DFT results

Q: What does r2SCAN give for a single N atom inserted into amorphous Ru37Ta37N26 (in one cell, at the highest saddle of the easiest endless path, with nearby atoms Ru 1.90, Ru 1.90, Ru 2.13, Ta 2.15, Ta 2.46 Å away) (remark: a learned potential made the glass)?
A: The imaginary vibrational frequency of N in the fixed host (lowest of three modes) is 218 cm⁻¹, the vibrational frequency of N in the fixed host (middle of three modes) is 377 cm⁻¹ and the vibrational frequency of N in the fixed host (highest of three modes) is 799 cm⁻¹.